Ni<sub>2</sub>CoMn [I4/mmm]; PET-OMat-S (machine-learned potential); bulk modulus B 154 GPa